When the (010) Pb2CdSeTe2 surface in Imm2, No. 44 (6.2-Å-thick slab) is calculated with r2SCAN+SOC, the VBM depth below vacuum is 4.60 eV.
When a substitutional Ta impurity at the Hf site (Ta_{Hf}) in Hf4RuRh3 in I4/mmm, No. 139 (1/16 substitution) is calculated with DFT-LDA, the DOS within ~0.4 eV of EF is 0.818 states/eV per atom.
When the (111) YGa3 surface in Pm-3m, No. 221 (12.2-Å-thick slab) is calculated with DFT (PBEsol), the work function is 3.95 eV.
When a substitutional P impurity at the N site (P_{N}) (site 2 of 3) in Ga2AlN3 in Cc, No. 9 (1/24 substitution) is calculated with HSE06 hybrid DFT, the substitution energy is 2.78 eV.